| Compound | Space group | Theory | Remark | net magnetization [Bohr magnetons per atom] |
|---|---|---|---|---|
| ZnGa2AlGeN5 | P1 | r²SCANh | - | 0.00 |
| Bi₁₆AuZr₁₅O₅₆ | No. 1 | r²SCAN | the magnetic order is undecided | 0.01 |
| TlPbY₁₅Ni₁₅O₅₆ | No. 5 | r²SCAN+U | - | 0.00 |
| Pd₃Au₂Hg₂Cd₄ | No. 65 | GGA-PBEsol | - | 0.00 |
| HgAl8B14 | P-6m2 | r²SCAN | - | 0.00 |
| CdGa₃₂Al₃N₃₆ | No. 156 | r²SCAN | the magnetic order is undecided | 0.01 |
| Ca₃TeSeS | No. 44 | HSEsol | - | 0.00 |
| CoAlSi | Pnma | r²SCAN | - | 0.00 |
| Ba₆Ti₃O₁₀(O₂)₂ | No. 15 | r²SCAN+rVV10 | - | 0.00 |
| PdSn4Te4 | P-43m | r²SCAN+rVV10 | - | 0.00 |
| LiInO₂ | No. 166 | r²SCAN+rVV10 | - | 0.00 |
| Ba₃Sn₂Te₆ | No. 167 | HSE | - | 0.00 |
| VCr₂C₂ | No. 63 | r²SCAN | - | 0.00 |
| La₄CoNi₁₆Ru₃ | No. 174 | r²SCAN | the magnetic order is undecided | 0.49 |
| LiZn₂BO₄ | No. 82 | r²SCAN | - | 0.00 |
| Sr₂Bi₂W₃SiO₁₆ | No. 81 | r²SCAN+rVV10 | - | 0.00 |
| KBa₃Ir₆O₁₉ | No. 146 | r²SCAN | - | 0.00 |
| Pd₃Pt₂Be₄ | No. 139 | r²SCAN | - | 0.00 |
| Ti6InGa | P-6m2 | r²SCAN | - | 0.00 |
| LiBa₄NiW₂O₁₂ | No. 12 | r²SCAN+U | the magnetic order is undecided | 0.00 |
| ordered Li₄Ba₁.₅Ca₁.₅Si₂N₆ | No. 12 | r²SCAN+rVV10 | - | 0.00 |
| Ba₄AgCu₃S₄F₄ | No. 111 | HSE | - | 0.00 |
| SrLa8Zr7N16 | P-1 | r²SCAN | - | 0.00 |
| LiTiPt₂ | No. 225 | GGA-PBEsol | - | 0.00 |
| MgNi₇Si₄O₁₆ | No. 166 | r²SCAN+U | the magnetic order is undecided | 0.07 |
| ZrZn₃Al₄ | No. 123 | r²SCAN | - | 0.00 |
| LiBC | No. 109 | r²SCAN | - | 0.00 |
| Cu₂₉Se₁₆ | No. 1 | r²SCAN | - | 0.00 |
| ordered Mg₀.₅Hg₀.₅In₂Se₄ | No. 81 | r²SCAN+rVV10 | - | 0.00 |
| Ni₄Cd₂Ga₃ | No. 139 | r²SCAN | - | 0.00 |
| SiS₂ | No. 43 | r²SCAN+rVV10 | - | 0.00 |
| ordered Cs₀.₅K₀.₅SrMg₄Al₃SiN₈ | No. 10 | r²SCAN | - | 0.00 |